Q: What does RPBE on rescaled r²SCAN geometries give for a free-standing (001) slab, 0.39 nm thick, of MoSi₂ (I4/mmm) (3 atomic layers thick, Si surface and Mo subsurface layers on each side, 1.29 Å apart before relaxation) (remark: this method missed its lab check on elements' work functions; the relaxation wasn't fully converged)?
A: The work function Φ is 4.38 eV.

Q: What does DFT (r2SCAN) give for an O atom (bonded to 1 In and 3 Zn; 3.99 Å from the defect) at interstitial H (charge +1; as a hydroxyl; nearest metals Ga at 2.3 Å, Zn at 2.4 Å, Ga at 2.8 Å, In at 3.1 Å and Zn at 3.2 Å) in In-Ga-Zn oxide (amorphous, 4:2:3 metal atomic ratio) (remark: not checked against measurements; a learned potential made the glass; without the cell's charged background, about 0.2 eV higher per unit of positive charge; with the core hole its sign may differ)?
A: The ΔEB(O 1s, initial state) with respect to the pristine-film O average is -0.29 eV and the ΔEB(O 1s, initial state) with respect to the same site in the defect-free cell is -0.02 eV.

Q: What does ωB97M-V//ωB97X-D3(BJ) give for gaseous LaCl (name: lanthanum monochloride) (remark: a ground state's spin is unsure; spin-contaminated; not a one-electron transition, so may not be a spectrum's first strong band)?
A: The cation energy change on optimisation from the neutral molecule's geometry is -0.02 eV.

Task: estimate the RPBE on r²SCAN geometries result for W impurity in TaSi₂ (P6₂22) (Δμi ≤ 0 and vacancy E_f ≥ 0 as the only bounds on the rich limits, no limits from other compounds) (remark: not checked against measurements).
Answer: activation energy for interstitial diffusion at equilibrium under Ta-rich conditions, referenced to the most stable site 5.80 eV and activation energy for interstitial diffusion at equilibrium under Si-rich conditions, referenced to the most stable site 7.13 eV

Q: What does B3LYP-D4/C-PCM with 12 explicit outer waters give for [In(HSO₄)(H₂O)₅]2+ (solvent: water) (octahedral, singlet, ligand bound by 1 sulfuryl O, protonated at sulfuryl O; ligand, in any protonation state: sulfate)?
A: The mean bond length from In to the ligand's sulfuryl O is 2.204 Å, the mean In–O(H2O) bond length is 2.191 Å, the no. of H-bonds donated to outer H₂O is 10 and the number of solute–outer water hydrogen bonds with the solute as acceptor is 2.

Q: What does r²SCAN on r²SCAN+rVV10 geometries give for a Cl atom (in Cl3Hf; bonded to Hf; one of 3 alike) of the adsorbed product of the step O-H* + HfCl4 → O-HfCl3* + HCl on OH/Si(111) (1 ML, atop) (adsorption density 0.87 nm⁻²) (remark: an idealized termination; the product may have lower forms)?
A: The ground-state partial charge on Cl from Bader analysis is -0.61 e, the final-state Bader charge of Cl, including the core-hole charge is 0.10 e, the number of electrons gained by the adsorbate on core-hole formation from Bader analysis, which overestimates the charge transfer is 0.19 and the spread of initial-state Cl 2p3/2 binding-energy shifts over like sites (maximum minus minimum) is 0.26 eV.

Task: estimate the r²SCAN+rVV10 result for MeSO3H adsorbed on β-Si3N4(0001) with 6.0 NH2 and 6.0 NH per nm² (coverage 0.67 per nm², intact) (remark: at best metastable, as a reacted form is lower in r2SCAN+rVV10).
Answer: surface deformation energy 0.03 eV, adsorbate deformation energy 0.01 eV, interaction energy of adsorbate and substrate frozen in their adsorbed geometries -0.57 eV and non-local van der Waals contribution to the adsorption energy -0.23 eV

Task: estimate the rev-vdW-DF2 result for the reaction Cu(Me-amd)* → Cu* + Me-amd* on Al-terminated θ-CuAl2(001) (Me-amd: N,N'-dimethylacetamidinate) (remark: this method puts whole depositions too far uphill; the surface itself rearranges).
Answer: reaction energy for separately adsorbed reactants and products -0.30 eV

Q: What does r²SCAN with spin–orbit coupling + Boltzmann transport with a constant mean free path give for Rb2Au3Tl (Pmma) (r2SCAN structure, axes a < b < c) (remark: not checked against measurements)?
A: The orbital contribution to the transverse MR ratio (3-axis avg., B·λ = 100 T·nm) is 3.3 %, the orbital contribution to the transverse MR ratio (3-axis avg., B·λ = 1000 T·nm) is 150 %, the longitudinal Lorentz-force magnetoresistance Δρ/ρ0 (three-axis mean, B × mean free path = 100 T nm) is 0.60 % and the longitudinal Lorentz-force magnetoresistance Δρ/ρ0 (three-axis mean, B × mean free path = 1000 T nm) is 11 %.

Q: What does DFT (r2SCAN) give for a Zn atom (bonded to 4 O; 3.26 Å from the defect) at interstitial H (charge -1; as H on metal; nearest metals Ga at 1.7 Å, Ga at 1.7 Å, Ga at 2.8 Å, Ga at 3.1 Å and Zn at 3.3 Å) in In-Ga-Zn oxide (amorphous, 2:1:1 metal atomic ratio) (remark: not checked against measurements; a learned potential made the glass; usually not the lowest form at this charge; without the cell's charged background, about 0.2 eV higher per unit of positive charge; with the core hole its sign may differ)?
A: The ΔEB(Zn 1s, initial state) with respect to the pristine-film Zn average is 0.14 eV and the ΔEB(Zn 1s, initial state) with respect to the same site in the defect-free cell is 0.06 eV.

Q: What does scalar-relativistic ωB97M-V give for the isolated neutral Ta–Os diatomic system (lowest state found, referenced to the free atoms) (remark: not checked against measurements)?
A: The interatomic potential at 0.45 Å is 7328.8 eV, the interatomic potential at 0.5 Å is 5149.7 eV, the interatomic potential at 0.6 Å is 2599.1 eV, the interatomic potential at 0.7 Å is 1402.6 eV, the interatomic potential at 0.8 Å is 791.5 eV and the interatomic potential at 0.9 Å is 457.6 eV.

Q: What does DFT (r2SCAN) give for F at the asymmetric 35.4° grain boundary (1 -4 1)/(-11 -4 5) (Σ27) in L12 Al3Sc (energetically lowest configuration sampled, 1.88 solute atoms per square nanometre) (remark: the solute changed the boundary's structure)?
A: The minimum F-Sc distance is 2.05 Å and the mean Voronoi volume V_Vor per F impurity atom is 15.0 Å3.

Q: What does ωB97M-V//ωB97X-D3(BJ) give for the gas-phase oxidative addition IrCp(CO) + HI → IrHCpI(CO) (remark: this method missed its lab check on transition metals' reaction enthalpies; strong spin-orbit coupling is left out)?
A: The heat of reaction ΔH at 298 K is -285.7 kJ/mol, the Gibbs free energy of reaction at 100 °C and 1 bar is -225.0 kJ/mol, the Gibbs free energy of reaction at 200 °C and 1 bar is -208.3 kJ/mol, the Gibbs free energy of reaction at 300 °C and 1 bar is -191.5 kJ/mol and the Gibbs free energy of reaction at 400 °C and 1 bar is -174.8 kJ/mol.

Task: estimate the rev-vdW-DF2 result for one Ni atom on free-standing pristine monolayer 1H-NbS2 (at the transition state for passing through).
Answer: d⊥ from the sheet mid-plane 0.21 Å, net Bader charge of Ni 0.11 e, Hirshfeld moment on Ni 0.00 Bohr magnetons, net spin magnetization 0 Bohr magnetons, shortest Ni-S distance 2.16 Å and shortest Ni-Nb distance 2.46 Å

Q: What does DFT (r2SCAN) give for LiNbO3 (R3c) (LiNbO3-type structure, in compression along [2-1-10], other stresses relaxed)?
A: The d(Nb–O) of the most stretched bond at compressive strain εc = 0% is 2.135 Å, the d(Nb–O) of the most stretched bond at compressive strain εc = 0.8% is 2.151 Å, the d(Nb–O) of the most stretched bond at compressive strain εc = 2% is 2.175 Å, the d(Nb–O) of the most stretched bond at compressive strain εc = 4% is 2.211 Å, the d(Nb–O) of the most stretched bond at compressive strain εc = 6% is 2.248 Å and the d(Nb–O) of the most stretched bond at compressive strain εc = 8% is 2.288 Å.

Q: What does PBEsol ΔSCF on HSE06 geometries give for an O atom (bonded to 3 Al at 1.76 to 1.93 Å; 4.4 Å from the defect's centre; 1.4 Å into the amorphous Al2O3 from the interface at the N face (000-1) of Al0.25Ga0.75N) at an O vacancy (charge +2; 1.1 Å into the amorphous Al2O3 from the interface at the N face (000-1) of Al0.25Ga0.75N) in a stack of Al₂O₃ on (0001) Al₀.₂₅Ga₀.₇₅N (remark: atoms' shifts narrowly missed their lab check; one small model of the interface; the glass has partly ordered; includes a wider rearrangement of the stack)?
A: The ΔEB^final(O 1s), screening term only, vs. the same atom without the defect is 0.13 eV.